At the MACE-MPA-0 (machine-learned potential) level, In$_{2}$Pd$_{3}$ (P$\bar{3}$m1, no. 164) shows a lowest optical phonon at the zone centre (negative if imaginary) of 59.64 cm⁻¹.

According to PET-OMat-S (machine-learned potential), Al$_{3}$CrTi$_{2}$Sc$_{2}$ (I$\bar{4}$m2, no. 119) has a lowest optical phonon at the zone centre (negative if imaginary) of 99.42 cm⁻¹.

At the PBEsol level, Nb2Sn (I4/mmm) shows a lowest optical phonon at the zone centre (negative if imaginary) of 166.2 cm⁻¹.

According to MEAM (force field), Co5Ni7 (C2/m) has a lowest optical phonon at the zone centre (negative if imaginary) of 153.4 cm⁻¹.

According to PBEsol, NiAl$_{3}$ (nickel trialuminide) (Pmmm, no. 47) (+1.6% biaxial strain in the (001) plane) has a lowest optical phonon at the zone centre (negative if imaginary) of 147.2 cm⁻¹.

According to EAM (force field), Al$_{3}$Co$_{4}$Ti (I4/mmm, no. 139) has a lowest optical phonon at the zone centre (negative if imaginary) of 91.33 cm⁻¹.

At the MACE-MPA-0 (machine-learned potential) level, Fe$_{2}$La$_{3}$Ge$_{4}$ (C2/m, no. 12) shows a lowest optical phonon at the zone centre (negative if imaginary) of 64.27 cm⁻¹.

At the PBEsol level, SrGeF (R$\bar{3}$m, no. 166) shows a lowest optical phonon at the zone centre (negative if imaginary) of 89.48 cm⁻¹.

At the PET-OMat-S (machine-learned potential) level, Co$_{7}$Fe (Cmmm, no. 65) shows a lowest optical phonon at the zone centre (negative if imaginary) of 132.8 cm⁻¹.

According to PET-OMat-S (machine-learned potential), Zn$_{4}$CdSe$_{4}$Te (R3m, no. 160) has a lowest optical phonon at the zone centre (negative if imaginary) of 25.26 cm⁻¹.

At the PET-MAD-S 1.6+D3(BJ) (machine-learned potential) level, C$_{18}$H$_{10}$Cl$_{2}$N$_{2}$O$_{4}$ (P2$_{1}$/c, no. 14) (at 4 GPa) shows a lowest optical phonon at the zone centre (negative if imaginary) of 55.22 cm⁻¹.

At the PBEsol level, Sc3TaSn2 (P-3m1) shows a lowest optical phonon at the zone centre (negative if imaginary) of 73.98 cm⁻¹.

According to PBEsol, Cu8Ga (I4/mmm) has a lowest optical phonon at the zone centre (negative if imaginary) of 140.7 cm⁻¹.

According to rVV10, C6H8Tl2O4 (P-1) has a lowest optical phonon at the zone centre (negative if imaginary) of 39.94 cm⁻¹.

At the SevenNet-l3i5+D3(BJ) (machine-learned potential) level, ZnCu$_{2}$GeS$_{2}$Te$_{2}$ (C2, no. 5) shows a lowest optical phonon at the zone centre (negative if imaginary) of 51.63 cm⁻¹.

According to PBEsol, Be$_{3}$Cd$_{2}$Te$_{5}$ (I$\bar{4}$m2, no. 119) has a lowest optical phonon at the zone centre (negative if imaginary) of 33.72 cm⁻¹.

According to PBEsol, Sn$_{2}$In$_{3}$IrScY$_{2}$ (Amm2, no. 38) has a lowest optical phonon at the zone centre (negative if imaginary) of 78.85 cm⁻¹.

At the r2SCAN+D3(BJ) level, C$_{2}$P$_{2}$O$_{6}$S$_{2}$ (C2/c, no. 15) (at 6 GPa) shows a lowest optical phonon at the zone centre (negative if imaginary) of 21.08 cm⁻¹.

At the EAM (force field) level, Ag5Cu3 (Amm2) shows a lowest optical phonon at the zone centre (negative if imaginary) of 72.19 cm⁻¹.

According to PET-OMat-S (machine-learned potential), CsRbCu2H4 (F-43m) has a lowest optical phonon at the zone centre (negative if imaginary) of 82.11 cm⁻¹.

According to PET-OMAD-S (machine-learned potential), Tl2SnSe3 (P-1) has a lowest optical phonon at the zone centre (negative if imaginary) of 18.18 cm⁻¹.

According to MACE-MPA-0 (machine-learned potential), Sc2Mn2Ga2C (C2/m) has a lowest optical phonon at the zone centre (negative if imaginary) of 98.27 cm⁻¹.

At the PET-MAD-S 1.6+D3(BJ) (machine-learned potential) level, C$_{30}$H$_{32}$N$_{2}$O$_{2}$ (P$\bar{1}$, no. 2) (at 3 GPa) shows a lowest optical phonon at the zone centre (negative if imaginary) of 54.78 cm⁻¹.

According to MACE-MPA-0 (machine-learned potential), AlCrF$_{6}$ (Fm$\bar{3}$m, no. 225) has a lowest optical phonon at the zone centre (negative if imaginary) of -47.63 cm⁻¹.

According to SevenNet-l3i5 (machine-learned potential), CoMoB$_{2}$ (Pnma, no. 62) has a lowest optical phonon at the zone centre (negative if imaginary) of 83.18 cm⁻¹.

According to MACE-MPA-0 (machine-learned potential), TiGe (P6$_{3}$/mmc, no. 194) has a lowest optical phonon at the zone centre (negative if imaginary) of 85.09 cm⁻¹.

According to PBEsol, Cs$_{3}$Cl$_{2}$Br (P$\bar{6}$m2, no. 187) has a lowest optical phonon at the zone centre (negative if imaginary) of 34.78 cm⁻¹, a mean electronic relative permittivity of 2.584, a long-wavelength refractive index (mean over directions) of 1.607 and a birefringence (extraordinary less ordinary index) of 0.036.

According to HISS, W$_{4}$Ti (I4/m, no. 87) has a lowest optical phonon at the zone centre (negative if imaginary) of 159.2 cm⁻¹.

According to HSE12, Pb$_{2}$AgCa (P4/nmm, no. 129) has a lowest optical phonon at the zone centre (negative if imaginary) of 13.37 cm⁻¹.

According to PBEsol, Sc$_{2}$FeSi$_{2}$ (Immm, no. 71) has a lowest optical phonon at the zone centre (negative if imaginary) of 136.0 cm⁻¹.

According to PET-OMAD-S+D3(BJ) (machine-learned potential), Pt$_{2}$SnTiS$_{8}$ (C2/m, no. 12) has a lowest optical phonon at the zone centre (negative if imaginary) of -167.8 cm⁻¹.

According to PBEsol, Sn$_{2}$Cu$_{3}$Au$_{3}$ (Pmmm, no. 47) has a lowest optical phonon at the zone centre (negative if imaginary) of 36.16 cm⁻¹.